First-principles data

Calculations on the WSe2 monolayer supported on a polar α-In2Se3-like In2S3 monolayer (2×2 on √3×√3 cells, rotated by 30°, the polar layer strained to fit, the polar layer's dipole away from WSe2, which lies on its sixfold side) with r2SCAN+rVV10 (remark: not checked against measurements; rough, as the gap is nearly or fully closed) yield a change in electrostatic potential from the vacuum below to the vacuum above of -1.396 V.

With HSE06-D3(BJ) on r2SCAN+rVV10 geometries, we obtain for a vertical stack of monolayer GaS (top) and polar monolayer CuBiP2S6 (bottom) (√3×√3 on 1×1 cells, rotated by 30°, the polar layer strained to fit, the polar layer's dipole away from GaS, which lies on its side without the Cu) (remark: not checked against measurements) a change in electrostatic potential from the vacuum below to the vacuum above of -0.286 V.